Calculated properties

r²SCAN shifted to the HSE06 gap + spin-orbit coupling run on PbCa2Rb3Br9 (space group P-3m1, #164) finished: onset of direct absorption at 1 per μm = 4.16 eV, calculated onset above band gap = 0.14 eV, onset of direct absorption at 10 per μm = 4.22 eV, direct absorption at 589 nm = 0.00 per μm, efficiency of an ideal solar cell 0.5 μm thick by direct absorption = 0.0 %
r²SCAN shifted to the HSE06 gap run on Gd2GeO5 (space group Pnma, #62) finished: onset of direct absorption at 1 per μm = 5.61 eV, calculated onset above band gap = 0.47 eV, onset of direct absorption at 10 per μm = 6.15 eV, direct absorption at 589 nm = 0.00 per μm, efficiency of an ideal solar cell 0.5 μm thick by direct absorption = 0.0 %
r²SCAN shifted to the HSE06 gap run on Li5PuO6 (space group C2/m) finished: onset of direct absorption at 1 per μm = 3.33 eV, calculated onset above band gap = 0.28 eV, onset of direct absorption at 10 per μm = 3.50 eV, direct absorption at 589 nm = 0.00 per μm, efficiency of an ideal solar cell 0.5 μm thick by direct absorption = 2.0 %
r²SCAN+rVV10 shifted to the HSE06 gap run on Tl3Br2Cl (space group Immm, #71) finished: onset of direct absorption at 1 per μm = 2.82 eV, calculated onset above band gap = 0.03 eV, onset of direct absorption at 10 per μm = 3.81 eV, direct absorption at 589 nm = 0.00 per μm, efficiency of an ideal solar cell 0.5 μm thick by direct absorption = 6.5 %
r²SCAN shifted to the HSE06 gap + spin-orbit coupling run on TlH2Br3 (space group C2/c) finished: onset of direct absorption at 1 per μm = 4.41 eV, calculated onset above band gap = 0.11 eV, onset of direct absorption at 10 per μm = 4.49 eV, direct absorption at 589 nm = 0.00 per μm, efficiency of an ideal solar cell 0.5 μm thick by direct absorption = 0.0 %
r²SCAN shifted to the HSE06 gap run on K4H5PO16S3 (space group P1, #1) finished: onset of direct absorption at 1 per μm = 8.66 eV, calculated onset above band gap = 1.33 eV, onset of direct absorption at 10 per μm = 9.56 eV, direct absorption at 589 nm = 0.00 per μm, efficiency of an ideal solar cell 0.5 μm thick by direct absorption = 0.0 %
r²SCAN+rVV10 shifted to the HSE06 gap run on C20H20N2O8 (space group P-1, #2) finished: onset of direct absorption at 1 per μm = 4.83 eV, calculated onset above band gap = 0.27 eV, onset of direct absorption at 10 per μm = 5.17 eV, direct absorption at 589 nm = 0.00 per μm, efficiency of an ideal solar cell 0.5 μm thick by direct absorption = 0.0 %
r²SCAN+rVV10 shifted to the HSE06 gap run on C16H10F10KNO (space group P-1) finished: onset of direct absorption at 1 per μm = 4.00 eV, calculated onset above band gap = 0.44 eV, onset of direct absorption at 10 per μm = 4.34 eV, direct absorption at 589 nm = 0.00 per μm, efficiency of an ideal solar cell 0.5 μm thick by direct absorption = 0.2 %
r²SCAN+U shifted to the HSE06 gap run on Cu2GaCrO4 (space group P-3m1) finished: onset of direct absorption at 1 per μm = 3.70 eV, calculated onset above band gap = 0.84 eV, onset of direct absorption at 10 per μm = 3.92 eV, direct absorption at 589 nm = 0.00 per μm, efficiency of an ideal solar cell 0.5 μm thick by direct absorption = 0.7 %
r²SCAN shifted to the HSE06 gap run on W2Li2O7 (space group P-1, #2) finished: onset of direct absorption at 1 per μm = 5.24 eV, calculated onset above band gap = 0.10 eV, onset of direct absorption at 10 per μm = 5.44 eV, direct absorption at 589 nm = 0.00 per μm, efficiency of an ideal solar cell 0.5 μm thick by direct absorption = 0.0 %
r²SCAN shifted to the HSE06 gap run on Mg4CdS5 (space group I-4m2) finished: onset of direct absorption at 1 per μm = 3.77 eV, calculated onset above band gap = 0.03 eV, onset of direct absorption at 10 per μm = 4.61 eV, direct absorption at 589 nm = 0.00 per μm, efficiency of an ideal solar cell 0.5 μm thick by direct absorption = 0.3 %
r²SCAN shifted to the HSE06 gap + spin-orbit coupling run on Cs2Pb(SeO3)2 (space group R-3m) finished: onset of direct absorption at 1 per μm = 4.47 eV, calculated onset above band gap = 0.51 eV, onset of direct absorption at 10 per μm = 4.62 eV, direct absorption at 589 nm = 0.00 per μm, efficiency of an ideal solar cell 0.5 μm thick by direct absorption = 0.0 %
r²SCAN shifted to the HSE06 gap run on AlBeY2BO7 (space group P2_1, #4) finished: onset of direct absorption at 1 per μm = 6.94 eV, calculated onset above band gap = 0.08 eV, onset of direct absorption at 10 per μm = 7.56 eV, direct absorption at 589 nm = 0.00 per μm, efficiency of an ideal solar cell 0.5 μm thick by direct absorption = 0.0 %
r²SCAN shifted to the HSE06 gap run on PuCsH2F6 (space group C2/c, #15) finished: onset of direct absorption at 1 per μm = 3.89 eV, calculated onset above band gap = 0.25 eV, onset of direct absorption at 10 per μm = 7.86 eV, direct absorption at 589 nm = 0.00 per μm, efficiency of an ideal solar cell 0.5 μm thick by direct absorption = 0.2 %
r²SCAN shifted to the HSE06 gap run on NaTiGeP3O12 (space group R-3, #148) finished: onset of direct absorption at 1 per μm = 4.93 eV, calculated onset above band gap = 0.01 eV, onset of direct absorption at 10 per μm = 5.01 eV, direct absorption at 589 nm = 0.00 per μm, efficiency of an ideal solar cell 0.5 μm thick by direct absorption = 0.0 %
r²SCAN+rVV10 shifted to the HSE06 gap run on C15H16N2S (space group P-1, #2) finished: onset of direct absorption at 1 per μm = 4.22 eV, calculated onset above band gap = 0.16 eV, onset of direct absorption at 10 per μm = 4.35 eV, direct absorption at 589 nm = 0.00 per μm, efficiency of an ideal solar cell 0.5 μm thick by direct absorption = 0.0 %
r²SCAN shifted to the HSE06 gap run on ZnLi4H6 (space group Cc, #9) finished: onset of direct absorption at 1 per μm = 5.52 eV, calculated onset above band gap = 0.34 eV, onset of direct absorption at 10 per μm = 5.70 eV, direct absorption at 589 nm = 0.00 per μm, efficiency of an ideal solar cell 0.5 μm thick by direct absorption = 0.0 %
r²SCAN+rVV10 shifted to the HSE06 gap run on PbSrI4 (space group P2/m, #10) finished: onset of direct absorption at 1 per μm = 3.78 eV, calculated onset above band gap = 0.21 eV, onset of direct absorption at 10 per μm = 4.17 eV, direct absorption at 589 nm = 0.00 per μm, efficiency of an ideal solar cell 0.5 μm thick by direct absorption = 0.3 %
r²SCAN shifted to the HSE06 gap run on CuSrF4 (space group Cmc2_1, #36) finished: onset of direct absorption at 1 per μm = 4.70 eV, calculated onset above band gap = 0.04 eV, onset of direct absorption at 10 per μm = 4.71 eV, direct absorption at 589 nm = 0.00 per μm, efficiency of an ideal solar cell 0.5 μm thick by direct absorption = 0.0 %
r²SCAN+rVV10 shifted to the HSE06 gap run on C12H8CuN4S2 (space group C2/c) finished: onset of direct absorption at 1 per μm = 3.00 eV, calculated onset above band gap = 0.03 eV, onset of direct absorption at 10 per μm = 4.64 eV, direct absorption at 589 nm = 0.00 per μm, efficiency of an ideal solar cell 0.5 μm thick by direct absorption = 3.1 %
r²SCAN shifted to the HSE06 gap run on TlNa3F6 (space group R-3, #148) finished: onset of direct absorption at 1 per μm = 6.06 eV, calculated onset above band gap = 0.47 eV, onset of direct absorption at 10 per μm = 6.38 eV, direct absorption at 589 nm = 0.00 per μm, efficiency of an ideal solar cell 0.5 μm thick by direct absorption = 0.0 %
r²SCAN+rVV10 shifted to the HSE06 gap run on TlCsCl2 (space group R-3m, #166) finished: onset of direct absorption at 1 per μm = 4.82 eV, calculated onset above band gap = 0.40 eV, onset of direct absorption at 10 per μm = 5.26 eV, direct absorption at 589 nm = 0.00 per μm, efficiency of an ideal solar cell 0.5 μm thick by direct absorption = 0.0 %
r²SCAN shifted to the HSE06 gap run on CsHS2O7 (space group P-1, #2) finished: onset of direct absorption at 1 per μm = 8.54 eV, calculated onset above band gap = 1.04 eV, onset of direct absorption at 10 per μm = 9.11 eV, direct absorption at 589 nm = 0.00 per μm, efficiency of an ideal solar cell 0.5 μm thick by direct absorption = 0.0 %
r²SCAN+rVV10 shifted to the HSE06 gap run on C7H4N2O2Se (space group P2_1, #4) finished: onset of direct absorption at 1 per μm = 2.96 eV, calculated onset above band gap = 0.00 eV, onset of direct absorption at 10 per μm = 3.05 eV, direct absorption at 589 nm = 0.00 per μm, efficiency of an ideal solar cell 0.5 μm thick by direct absorption = 5.0 %
r²SCAN+rVV10 shifted to the HSE06 gap run on C9H8N2O7 (space group Fdd2) finished: onset of direct absorption at 1 per μm = 6.04 eV, calculated onset above band gap = 0.06 eV, onset of direct absorption at 10 per μm = 6.80 eV, direct absorption at 589 nm = 0.00 per μm, efficiency of an ideal solar cell 0.5 μm thick by direct absorption = 0.0 %
r²SCAN+rVV10 shifted to the HSE06 gap run on GdLaH2Cl4 (space group P-6m2, #187) finished: onset of direct absorption at 1 per μm = 5.32 eV, calculated onset above band gap = 0.02 eV, onset of direct absorption at 10 per μm = 5.76 eV, direct absorption at 589 nm = 0.00 per μm, efficiency of an ideal solar cell 0.5 μm thick by direct absorption = 0.0 %
r²SCAN shifted to the HSE06 gap run on Ba3SrTa2O9 (space group P63/m) finished: onset of direct absorption at 1 per μm = 5.84 eV, calculated onset above band gap = 0.12 eV, onset of direct absorption at 10 per μm = 6.43 eV, direct absorption at 589 nm = 0.00 per μm, efficiency of an ideal solar cell 0.5 μm thick by direct absorption = 0.0 %
r²SCAN+rVV10 shifted to the HSE06 gap run on SnSr2S4 (space group Pnma, #62) finished: onset of direct absorption at 1 per μm = 3.59 eV, calculated onset above band gap = 0.04 eV, onset of direct absorption at 10 per μm = 3.94 eV, direct absorption at 589 nm = 0.00 per μm, efficiency of an ideal solar cell 0.5 μm thick by direct absorption = 0.9 %
r²SCAN shifted to the HSE06 gap run on HfO2 (space group Pbcn, #60) finished: onset of direct absorption at 1 per μm = 6.70 eV, calculated onset above band gap = 0.28 eV, onset of direct absorption at 10 per μm = 7.04 eV, direct absorption at 589 nm = 0.00 per μm, efficiency of an ideal solar cell 0.5 μm thick by direct absorption = 0.0 %
r²SCAN shifted to the HSE06 gap run on V2BiAcO8 (space group I-4m2, #119) finished: onset of direct absorption at 1 per μm = 4.80 eV, calculated onset above band gap = 0.22 eV, onset of direct absorption at 10 per μm = 4.83 eV, direct absorption at 589 nm = 0.00 per μm, efficiency of an ideal solar cell 0.5 μm thick by direct absorption = 0.0 %
r²SCAN+rVV10 shifted to the HSE06 gap run on C4H6N4O8 (space group P-1) finished: onset of direct absorption at 1 per μm = 5.28 eV, calculated onset above band gap = 0.10 eV, onset of direct absorption at 10 per μm = 5.52 eV, direct absorption at 589 nm = 0.00 per μm, efficiency of an ideal solar cell 0.5 μm thick by direct absorption = 0.0 %
r²SCAN+U shifted to the HSE06 gap run on VAlInF6 (space group P312, #149) finished: onset of direct absorption at 1 per μm = 3.64 eV, calculated onset above band gap = 0.40 eV, onset of direct absorption at 10 per μm = 5.46 eV, direct absorption at 589 nm = 0.00 per μm, efficiency of an ideal solar cell 0.5 μm thick by direct absorption = 0.8 %